r2SCAN on r2SCAN+rVV10 geometries run on clean hexagonal La₂O₃(0001), C atom (in C2H6N; bonded to 3 H and N) of the adsorbed product of the step SiMe3(NMe2) → SiMe3* + NMe2*, θ = 0.83 nm⁻² (remark: the product may have lower forms) finished: Bader charge of C (ground state) = 0.39 e
r2SCAN+rVV10 run on clean Ge(001)-2×1, strained by −3.0% in its plane, neutral B atom on Ge's site, 1.20 nm² cell (remark: this method missed its lab check) finished: segregation energy from the ninth atomic layer to the top atomic layer (negative if favourable) = 0.55 eV, segregation energy from the ninth atomic layer to the second atomic layer (negative if favourable) = 0.28 eV, segregation energy from the ninth atomic layer to the third atomic layer (between the dimer rows) (negative if favourable) = 0.27 eV, segregation energy from the ninth atomic layer to the third atomic layer (under a dimer row) (negative if favourable) = 0.06 eV, segregation energy from the ninth atomic layer to the fourth atomic layer (between the dimer rows) (negative if favourable) = 0.20 eV, segregation energy from the ninth atomic layer to the fourth atomic layer (under a dimer row) (negative if favourable) = -0.17 eV
transition-state theory on r2SCAN+rVV10 run on amorphous Si3N4 with 4.3 NH2 and 4.3 NH per nm², reaction [C2H3O2]* + Mo(CO)6 → [C2H3O2]Mo(CO)5* + CO at a full inhibitor layer of acetic acid (bound by AcOH + NH2* → C2H3O2* + NH3; 4.3 per nm²), less one molecule per cell,, 1.16 nm² cell, gas at 10 Pa (remark: not checked against measurements; its edge-sharing tetrahedra may be unusually reactive; one patch of a glass that a learned potential made; the slab has a lower form; with estimated vibrations) finished: Arrhenius activation energy of the reaction from the adsorbed state (250 °C) = 1.18 eV, log10 of the prefactor of the reaction from the adsorbed state in s⁻¹ (250 °C) = 12.8, log10 of the rate constant of the reaction from the adsorbed state in s⁻¹ (250 °C) = 1.5, log10 of the reverse rate constant in s⁻¹ (250 °C) = 7.5, log10 of the reaction probability per collision (250 °C) = -10.0
DFT (r2SCAN) run on Ca-Si co-doped wurtzite AlN with 16.7% Ca and 16.7% Si on the cation sites, (0001) film, εxx = εyy = +3%, single SQS cell (Al₃₂Ca₈Si₈N₄₈) (remark: not checked against measurements) finished: static permittivity perpendicular to c (at fixed strain) = 10.25, static permittivity along c (at fixed strain) = 10.80
HSE06 on r2SCAN+rVV10 geometries run on freestanding HfO₂ membrane with (001) faces and 2 cation layers, derived from the monoclinic P21/c polymorph, clean surface (remark: not checked against measurements; it may have no barrier to the lower form; only metastable) finished: surface energy (mean of both faces) = 1.86 J/m², energy relative to the bulk monoclinic (P21/c) phase = 1527.4 meV per cation, magnitude of the difference between its faces' vacuum levels = 0.00 eV
PBE0-D3(BJ) on r2SCAN+rVV10 geometries run on F-doped silicon oxide (SiOF) with 7 at.% F (amorphous Si₃₆F₈O₆₈ model), one Ne atom, closest guest–host pair Ne···O at 2.49 Å, in one cell's bottleneck, bounded by a ring of 7 Si plus 7 O and centred 2.04 Å from the nearest atom of the glass without the guest (remark: not checked against measurements; the glass is a bond-switching model) finished: barrier to permeation (highest point of the easiest path through the glass, relative to the free gas) = 0.33 eV, barrier to diffusion (highest point of the easiest path through the glass, relative to the lowest site) = 0.39 eV
r2SCAN+rVV10 run on single Mg atom on freestanding 1T-ZrS₂ monolayer with one S vacancy in the top S layer, transition-state structure for through-plane migration across the sheet (remark: the spin state depends on the k-mesh) finished: Hirshfeld moment of Mg = 0.13 μB, net spin moment = 2 μB
r2SCAN on r2SCAN+rVV10 geometries run on clean surface of InGaZnO₄ in the amorphous phase, surface O atom (bonded to 3 Zn, and to Si of the adsorbate; 1.6 Å below the adsorbate-free surface's top heavy atom) beside intact adsorbed SiCl4, θ = 0.86 nm⁻² (remark: one small patch, and a learned potential made the glass; at best metastable, as a reacted form is lower) finished: Bader charge of O (ground state) = -1.42 e, Bader charge of O (with the core hole, counting its charge) = -0.90 e
ωB97M-V//PBE0-D3(BJ) run on gas-phase reaction Ti(OtBu)4 + SiH4 → TiH(OtBu)3 + SiH3(OtBu) (remark: not checked against measurements) finished: reaction enthalpy at 298 K = 68.3 kJ/mol, Gibbs energy of reaction at 298 K and 1 bar = 57 kJ/mol, Gibbs energy of reaction at 500 K and 1 bar = 48 kJ/mol, Gibbs energy of reaction at 700 K and 1 bar = 38 kJ/mol
optB88-vdW//rev-vdW-DF2 run on the reaction Cu(dmap)2* + O* → Cu(CH3N(CH3)CH2C(CH3)O)(dmap)* + OH* on Cu(111), dmap: 1-dimethylamino-2-propoxide (remark: this method puts whole depositions too far uphill) finished: reaction energy (each species adsorbed separately) = -0.37 eV
DFT (r2SCAN) run on amorphous In-Zn oxide (In:Zn = 1:3), Zn atom (neighbours O at 1.89, 1.93, 1.95 and 1.95 Å; nearest metal Zn at 2.73 Å; 4.03 Å from the defect) at interstitial H (charge 0; as H on metal; nearest metals Zn at 1.7 Å, Zn at 2.0 Å, Zn at 2.2 Å, Zn at 2.7 Å and Zn at 2.8 Å) (remark: a learned potential made the glass; the structure isn't a minimum in HSE06; this form is never the stable one in HSE06) finished: net s spin on the atom (in its PAW sphere) = 0.001 electrons, net p spin on the atom (in its PAW sphere) = 0.004 electrons, net d spin on the atom (in its PAW sphere) = 0.007 electrons
hybrid DFT (HSE06) run on V_O–F complex near the a-SiO₂/a-InGaZnO₄ interface, model 2, a-InGaZnO₄ side of interface 2, d = 6.4 Å (remark: one site in one model; includes a wider rearrangement of the stack; a lower structure may be missing; not checked against measurements) finished: passivation reaction energy (negative if exothermic) exchanging atoms with F2 molecules (Fermi level at mid-gap of amorphous InGaZnO4) = -2.34 eV, passivation reaction energy (negative if exothermic) from HF, releasing 1/2 H2 (Fermi level at mid-gap of amorphous InGaZnO4) = 0.56 eV
PBEsol on r2SCAN geometries run on W (Im3̄m), W vacancy at the (112) coherent twin boundary (remark: not checked against measurements; the reference site may not be converged) finished: segregation energy (on the site nearest the fault plane, negative if bound) = 0.308 eV, segregation energy (on the lowest site near the fault, negative if bound) = -0.436 eV
DFT (r2SCAN) run on TiSi₂ (Cmcm), hydrogen hopping between interstitial positions, at the energy maximum along the (010) in-plane migration path, 1 Ti and 3 Si around H finished: vibrational energy ħω of H in the fixed host (lower of two modes across the path) = 87 meV, vibrational energy ħω of H in the fixed host (higher of two modes across the path) = 192 meV
DFT (r2SCAN) run on amorphous In-Ga-Zn oxide (In:Ga:Zn = 3:1:1), 98 O atoms, defect-free, quenched sample 2 (remark: not checked against measurements; a learned potential made the glass) finished: standard deviation over atoms of the initial-state O 1s shift = 0.34 eV, lowest initial-state O 1s binding-energy shift (relative to their mean) = -0.92 eV, highest initial-state O 1s binding-energy shift (relative to their mean) = 0.88 eV
transition-state theory on ωB97M-V//r2SCAN+rVV10 run on a-SiO₂ with a surface OH coverage of 4.1 per nm², reaction [C2F3O2]* + MoO2Cl2 → Cl* + [C2F3O2]MoO2Cl at a full inhibitor layer of CF3COOH (bound by CF3COOH + OH* → C2O2F3* + H2O; 3.4 per nm²), 1.45 nm² supercell, gas pressure 10 Pa (remark: not checked against measurements; one patch of a glass that a learned potential made; the slab has a lower form; with estimated vibrations) finished: log10 of the net rate per site in s⁻¹, ignoring competing reactions (250 °C) = -13.6, log10 of the net rate per site in s⁻¹, ignoring competing reactions (400 °C) = -10.8, log10 of the net rate per site in s⁻¹, ignoring competing reactions (550 °C) = -9.0
r2SCAN-D4/SMD//B3LYP-D4 run on aqueous Si-Br scission on post-halogen-etch Si (SiH(SiH₃)₂-Br cluster) with F⁻ as the attacking species, 1 M etchant, 3 more waters treated explicitly, associative channel (remark: this method missed its lab check) finished: Gibbs energy of the reactant complex relative to the separated reactants (25 °C) = 31.0 kJ/mol, Gibbs energy of the intermediate relative to the separated reactants (adduct, 25 °C) = -36.6 kJ/mol, Gibbs energy of the product complex relative to the separated reactants (25 °C) = -44.5 kJ/mol
r2SCAN-D4//ωB97X-D3(BJ) run on SiCl(OH) + O⁺ + 2e⁻ channel in the electron ionization of gas-phase SiOCl(OH) (remark: not checked against measurements) finished: thermochemical threshold energy at 0 K = 19.39 eV
ωB97M-V/SMD//B3LYP-D4 run on aqueous-phase Si–O bond scission in the SiO₂ cluster model Si(OH)F₂-OSiH₃ by HF in the presence of H₃PO₄, with 3 extra water molecules treated explicitly, 1 mol L⁻¹ preassembled etchant, via an associative pathway (remark: this method missed its lab check) finished: gas-phase electronic part of the Gibbs energy barrier at 25 °C = -49.9 kJ/mol, continuum solvation part of the Gibbs energy barrier at 25 °C = 19.3 kJ/mol, zero-point part of the Gibbs energy barrier at 25 °C = 16.1 kJ/mol, thermal enthalpy part of the Gibbs energy barrier at 25 °C = -3.9 kJ/mol, entropic (-TΔS) part of the Gibbs energy barrier at 25 °C = 64.4 kJ/mol
ωB97M-V//PBE0-D3(BJ) run on the gas-phase reaction Cu(thd)2 + H2O → Cu(OH)(thd) + Hthd, thd: 2,2,6,6-tetramethyl-3,5-heptanedionato (remark: not checked against measurements) finished: reaction enthalpy at 298 K = 106.9 kJ/mol, Gibbs energy of reaction at 298 K and 1 bar = 88 kJ/mol, Gibbs energy of reaction at 500 K and 1 bar = 73 kJ/mol, Gibbs energy of reaction at 700 K and 1 bar = 58 kJ/mol
PBEsol ΔSCF on HSE06 geometries run on SiO2 on Si(001) (model 2), Si atom (bonded to 1 H at 1.48 Å and 4 O at 1.69 to 1.81 Å; bonded to the added H; 2.6 Å into the amorphous SiO2 from the interface) at interstitial H (charge -1; 3.8 Å into the amorphous SiO2 from the interface) in a stack (remark: atoms' shifts narrowly missed their lab check; one small model of the interface; the frozen core made Si's shifts 12% too large in test molecules) finished: core-level Si 2p binding-energy shift (relative to the same atom without the defect) = -1.98 eV, initial-state part of the Si 2p shift (relative to the same atom without the defect) = -1.80 eV, final-state (screening) part of the Si 2p shift (relative to the same atom without the defect) = -0.18 eV
PBEsol on rescaled r2SCAN geometries run on TaC (Fm3̄m), point defect Nᵢ, P_NH₃ = P_H₂ = 1 bar, solid solution only, compounds not considered (remark: not checked against measurements) finished: log10 of the solubility in N atoms per host atom (100 °C) = -63.7, log10 of the solubility in N atoms per host atom (400 °C) = -34.6, log10 of the solubility in N atoms per host atom (800 °C) = -21.0
PBEsol on r2SCAN+rVV10 geometries run on a free-standing (001) film of 6 cation layers cut from tetragonal (P42/nmc) ZrO2, indexed on a 3.6 × 3.6 × 5.2 Å cell, at -3% biaxial strain, bare (remark: not checked against measurements) finished: surface energy (mean of both faces, relative to the equally strained crystal) = 1.28 J/m², energy relative to the bulk monoclinic (P21/c) phase without strain = 495.0 meV per cation, energy of the equally strained crystal that it was cut from relative to the bulk monoclinic (P21/c) phase without strain = 170.9 meV per cation, magnitude of the difference between its faces' vacuum levels = 0.00 eV
transition-state theory on rev-vdW-DF2//r2SCAN+rVV10 (no better than guessing on published processes) run on bare Ru(0001) versus methylated amorphous SiO2 (a model of SiOCH), with 2.8 Si-CH3 and 1.4 OH per nm², initial uptake of tricarbonyl(trimethylenemethane)ruthenium after the inhibitor CF3COOH (100 Pa; a layer with a one-molecule gap in each cell wherever it stays), precursor at 10 Pa (remark: this method missed its lab check on sticking probabilities; first steps on ideal surfaces, not a film's selectivity; one patch of a glass that a learned potential made; the slab may have a lower form; this approach missed its lab check on selectivity) finished: log10 of the uptake rate on Ru(0001) over that on SiOCH (150 °C) = -22.8
rev-vdW-DF2 run on CH₃C(ads) on CoSi₂(110), mixed Co–Si termination, surface cell area 1.21 nm² finished: work function (6.6 per nm²) = 3.86 eV, mean Bader charge per adsorbate (6.6 per nm²) = -1.55 e
r2SCAN with semicore states run on a-In–Ga–Zn–O with cation ratio In:Ga:Zn = 1:1:2, Zn atom (bonded to 5 O at 1.92 to 2.23 Å), defect-free, melt-quenched sample 2 (remark: such values missed their lab check; a learned potential made the glass) finished: quadrupole coupling C_Q of ⁶⁷Zn = -18.2 MHz
rev-vdW-DF2 run on Ru(dmpd) adsorbed on Ru(10-15), dmpd: 2,4-dimethylpentadienyl finished: net Bader charge on the adsorbate = -0.36 e, work function change on adsorption (one adsorbate per 1.35 nm²) = -0.60 eV, highest harmonic wavenumber of the adsorbate = 3050 cm-1
HISS run on O vacancy near the interface of amorphous SiO₂ on monolayer MoS₂, 1.8 Å inside amorphous SiO₂ from interface 1, site coordinated by 2 Si, Fermi level at the valence band maximum of single-layer MoS₂, relative to O₂ molecules (remark: one site in one model; includes a wider rearrangement of the stack; not converged with the cell's size; not checked against measurements) finished: formation energy (charge +2) = 5.24 eV
DFT (LDA) run on Pca2₁ Hf₀.₅Zr₀.₅O₂ with 6.25% Y on cation sites, compensated by vacancies on 1.56% of O sites, zero external stress, random alloy modelled by one Hf₁₅Zr₁₅Y₂O₆₃ SQS (remark: not checked against measurements) finished: calculated band gap (counting any defect levels) = 3.35 eV
LDA on r2SCAN geometries run on SiC (P6₃mc), (0001) 1SSF(4,2), 6H stacking, Zhdanov sequence taken in the direction of the Si face, stretched by 3% along the plane normal, with the work term for that stress held constant (remark: not checked against measurements) finished: fault energy = 2.8 mJ/m²
ωB97M-V/SMD//B3LYP-D4 with no outer waters run on the aqueous conversion of [FeF3(H2O)3] (octahedral, sextet) to [FeF3(H2O)2] (trigonal bipyramidal, sextet), balanced by liquid water (remark: not checked against measurements) finished: standard Gibbs energy change at 25 °C = 9.1 kJ/mol
r2SCAN+rVV10 run on a (110) superlattice of perovskite SrTiO3 and CaHfO3, 1 and 1 cation planes in turn, stress-free (remark: not checked against measurements) finished: energy relative to 0.5 perovskite SrTiO3 + 0.5 perovskite CaHfO3 = 106.9 meV per formula unit